PBEsol on rescaled r²SCAN geometries predicts that cleavage along a (100) plane doped with Bi at Mo sites in Mo (Im-3m) (Bi areal density 2.52 nm⁻², i.e. 1 per 4 in-plane primitive cells, uncharged cell, interlayer spacing 1.58 Å at the cut) (remark: not checked against measurements; may be of another magnetic state) has a change in the rigid work of separation per Bi atom (from the pure crystal's) of -3.79 eV, a peak traction (in rigid separation, estimated at r2SCAN's peak opening) of 33.7 GPa and a relative change in the peak traction (from the pure crystal's, estimated at r2SCAN's peak opening) of -20.2 %.